First-principles data

With DFT (PBEsol), we obtain for VCoPtPd intermetallic (I-4m2) (remark: doubtful) a C12 of 228.3 GPa, a C13 of 180.1 GPa, a C33 of 346.2 GPa, a C44 of 144.4 GPa, a highest spin moment of any atom of 1.077 Bohr magnetons and a VRH Poisson's ratio of 0.325.
With DFT (PBEsol), we obtain for IrCo₂Ni intermetallic (P-6m2) a C12 of 195.0 GPa, a C13 of 140.7 GPa, a C33 of 436.5 GPa, a C44 of 106.6 GPa, a highest spin moment of any atom of 1.745 Bohr magnetons and a VRH Poisson's ratio of 0.288.